DFT results

AlIn₃As₄ (P-43m), Au_Al defect, atomically ordered alloy / HSE06 (remark: spin-orbit coupling matters here, and is left out; less sure for a partly filled d or f shell; a lower state may be missing) / donor level (+/0) above Ev 0.16 eV / donor level (+/0) below Ec 0.88 eV / acceptor level (0/−) above Ev 0.47 eV / acceptor level (0/−) below Ec 0.57 eV
Ge₄Se₃S (P-1), Cu_Ge defect, ordered alloy, host site 2i (neighbors: 1 × S, 2 × Se, ⟨d⟩ = 2.53 Å) / HSE06 (remark: may be too deep; less sure for a partly filled d or f shell; this method missed its lab check) / acceptor level (0/−) above Ev 0.09 eV
cubic lanthanum oxide, As_La defect, lattice site of multiplicity 8 and Wyckoff letter a, bonded to 6 O, bond lengths averaging 2.45 Å / HSE06 (remark: r2SCAN misplaces the host's 4f levels; the host's gap may be too narrow) / transition level (2+/0) above Ev 2.07 eV / transition level (2+/0) below Ec 2.88 eV
adsorbed Ti atom on an isolated WSe₂ monolayer (2H polytype) with both in-plane lattice constants expanded by 4% / r2SCAN+rVV10 (remark: depends on the cell's size; the same atoms are lower as another defect; such values missed their lab check) / acceptor level (0/−) above Ev 1.33 eV / acceptor level (0/−) below Ec -0.22 eV / vacuum-aligned ε(0/-1) -4.07 eV
zinc-blende ZnS (F-43m), Gd on Zn's site / DD-RSH-CAM (remark: a charge may not be stable; this method missed its lab check; 4f levels left out) / donor level (+/0) above Ev 4.03 eV / donor level (+/0) below Ec 0.07 eV / acceptor level (0/−) above Ev 4.05 eV / acceptor level (0/−) below Ec 0.04 eV
BN (F-43m), N on B's site, net spin 1 μB at charge -1 and 0 μB at charge -2, in a metastable form at charge -1 / DD-r2SCAN / double acceptor level (−/2−) above Ev 5.12 eV / double acceptor level (−/2−) below Ec 1.56 eV
alpha-arsenic triselenide, Crᵢ defect / r2SCAN+rVV10 with HSE06 band edges (remark: a lower state may be missing; less sure for a partly filled d or f shell) / double donor level (2+/+) above Ev 1.12 eV / double donor level (2+/+) below Ec 0.87 eV / transition level (+/−) above Ev 1.38 eV / transition level (+/−) below Ec 0.62 eV
zinc-blende GaAs (F-43m), Cu on Ga's site, net spin 2 μB at charge 0 and 1 μB at charge -1 / HSE06 / acceptor level (0/−) above Ev 0.20 eV / acceptor level (0/−) below Ec 1.15 eV; vs measured: GaAs (F-43m): defect level above the valence band 0.44 eV (for Cu, deep acceptor); GaAs (zincblende, F-43m): defect level above the valence band 0.15 eV (for Cu, acceptor)
rutile titanium dioxide, Pd_Ti defect, N↑ − N↓ equivalent to 0 μB at q = 0 and 1 μB at q = -1 / HISS (remark: depends on the cell's size; this method missed its lab check) / acceptor level (0/−) above Ev 2.21 eV / acceptor level (0/−) below Ec 1.95 eV
AlInP₂ (P-4m2), C_In defect / r2SCAN with HSE06 band edges (remark: this method missed its lab check) / donor level (+/0) above Ev 1.27 eV / donor level (+/0) below Ec 1.00 eV / acceptor level (0/−) above Ev 1.56 eV / acceptor level (0/−) below Ec 0.71 eV
WO3 (P21/c), interstitial Ru / DD-RSH-CAM (remark: a lower state may be missing; a less sure level; may be too shallow; less sure for a partly filled d or f shell; this method missed its lab check) / double donor level (2+/+) above Ev 3.46 eV / double donor level (2+/+) below Ec 0.40 eV
wurtzite BeO (P63mc), F on O's site next to F on O's site, in its lowest form at each charge / DD-r2SCAN (remark: not checked against measurements) / transition level (0/2−) above Ev 9.63 eV / ∂(ε(0/-2) − E_VBM)/∂P 29 meV/GPa / linear pressure coefficient of E_CBM − ε(0/-2) 22 meV/GPa
4H-silicon carbide, Si_C–B_C pair, most favourable atomic arrangement for each defect charge / DD-r2SCAN (remark: not checked against measurements) / acceptor level (0/−) above Ev 1.63 eV / ∂(ε(0/-1) − E_VBM)/∂P 10 meV/GPa / linear pressure coefficient of E_CBM − ε(0/-1) -7 meV/GPa
ordered Sc₀.₁₂₅Al₀.₈₇₅N (No. 8), Bi substitutional on Al, alloy with ordered site occupancy, 2a crystallographic site with 4 adjacent nitrogen atoms, 1.91 Å away on average / HSE06 (remark: spin-orbit coupling matters here, and is left out; the host's gap may be too narrow) / double donor level (2+/+) above Ev 1.81 eV / double donor level (2+/+) below Ec 3.53 eV / donor level (+/0) above Ev 2.31 eV / donor level (+/0) below Ec 3.03 eV
Te_S + V_S (same atomic plane) in a free-standing 2H-WS₂ ML / rev-vdW-DF2 (remark: such values missed their lab check) / acceptor level (0/−) above Ev 1.73 eV / acceptor level (0/−) below Ec 0.14 eV / vacuum-aligned ε(0/-1) -4.20 eV
HfZrO4 (Pc), W on Hf's site next to interstitial H, net spin 1 μB at charge 0 and 2 μB at charge -1, in a metastable form at charge 0 / HISS (remark: this method missed its lab check) / acceptor level (0/−) above Ev 4.43 eV / acceptor level (0/−) below Ec 2.06 eV